Calculated properties

With DFT (r2SCAN), we obtain for the (310) surface of Mg3Cu2 (P4132) (remark: on (310), next to Cu and Mg) a final-state energy for H2 dissociation onto adjacent sites (r2SCAN) of -0.73 eV.

Calculations on BBaFO4Si (P21/c, No. 14) with DFT (r2SCAN) yield a ΔEf of -3.15 eV per atom.

With hybrid DFT (HSE06), we obtain for Fe3Ge2O8 (Cmce) a theoretical direct band gap of 0.90 eV, a density of 5.18 g/cc and a decomposition energy (negative if stable) of 34 meV per atom.

Calculations on the (0001) surface of Sr4Ru3O12 (R-3) with DFT (r2SCAN) yield a non-dissociative H2 adsorption energy with the r2SCAN functional of -0.08 eV.

With DFT (r2SCAN), we obtain for Al8Ni6Pt4TiZn (P-6m2, No. 187) a ΔEf of -0.72 eV per atom.

With r2SCAN+rVV10, we obtain for B5Ca4N5Ni5Sr (P4/n, No. 85) a mean atomic volume of 11.8 Å³ per atom.

With DFT (r2SCAN), we obtain for Ag7Mo4O16 (R-3m) a density of 5.88 g/cc, a decomposition energy (negative if stable) of 25 meV per atom, an energy of cohesion of 4.58 eV per atom and a density of states at the Fermi level of 0.30 per eV per atom.

With DFT (r2SCAN), we obtain for Al3Cs4MgSi4 (P-42m, No. 111) a mean atomic volume of 30.0 Å³ per atom.

Calculations on Ba7Bi2Cu (Cmc21, No. 36) with r2SCAN+rVV10 yield a mean atomic volume of 46.2 Å³ per atom.

Calculations on the (010) surface of FGaO (Pnma, No. 62) (against: GaAs) with r2SCAN+rVV10 yield an IE (semilocal DFT) of 8.39 eV and a χ (semilocal DFT) of 4.92 eV.

Calculations on the (201) surface of Ba10Ga4O (I222, No. 23) with r2SCAN+rVV10 yield a vacuum work function of 2.35 eV.

With DFT (r2SCAN), we obtain for the (0001) surface of C3Cd2V4 (R-3m, No. 166) a vacuum work function of 4.39 eV.

With DFT (r2SCAN), we obtain for Li5Mn3N3 (P-62m, No. 189) a ΔEf of -0.53 eV per atom.

Calculations on AlC2Ta (P63/mmc, No. 194) with DFT (r2SCAN) yield a mean atomic volume of 10.4 Å³ per atom.

Calculations on the (001) surface of Au9N16Ti24 (Cm, No. 8) with DFT (r2SCAN) (remark: on the Au2Ti side of (001), O next to Ti, H to Au) yield an activation barrier Ea for H2O(ads) dissociation calculated with the r2SCAN functional of 0.68 eV and a r²SCAN transition state energy for dissociative chemisorption of H2O of -0.27 eV.

With DFT (r2SCAN), we obtain for the (11-1) surface of N8Na8SrW2Zn (C2, No. 5) (remark: may be polar) a surface energy per unit area of 0.68 J/m^2.